DFT results

Calculations on Mg2NiAg3 (space group R-3m) (on the lattice of Mg2NiCu3) with HSE06 hybrid DFT yield a calculated band gap of 0.00 eV.